Calculated properties

When a Ga atom (neighbours O at 1.80, 1.81 and 1.86 Å; H at 1.61 Å; nearest metal Ga at 3.04 Å; 1.61 Å from the defect) at an O vacancy holding one H (charge +1; as H on metal; the missing O was bonded to 3 Ga; nearest metals Ga at 1.7 Å, Ga at 2.1 Å, Ga at 3.0 Å, Ga at 3.0 Å and Zn at 3.1 Å) in a-GaZnO (Ga:Zn = 2:1) is calculated with r2SCAN (remark: not checked against measurements; a learned potential made the glass; without the cell's charged background, about 0.2 eV higher per unit of positive charge; with the core hole its sign may differ), the initial-state Ga 1s binding-energy shift (relative to its element's mean in the defect-free film) is 0.35 eV and the initial-state Ga 1s binding-energy shift (relative to the same atom without the defect) is 0.19 eV.
When a Ga atom (bonded to 4 O; 3.28 Å from the defect) at interstitial H (charge -1; as H on metal; nearest metals Ga at 1.6 Å, Zn at 1.8 Å, Ga at 2.8 Å, Ga at 2.9 Å and Ga at 3.0 Å) in non-crystalline In–Ga–Zn oxide with [In]:[Ga]:[Zn] = 1:4:1 is calculated with r2SCAN (remark: not checked against measurements; a learned potential made the glass; usually not the lowest form at this charge; without the cell's charged background, about 0.2 eV higher per unit of positive charge; with the core hole its sign may differ), the initial-state Ga 1s binding-energy shift (relative to its element's mean in the defect-free film) is -0.38 eV and the initial-state Ga 1s binding-energy shift (relative to the same atom without the defect) is -0.12 eV.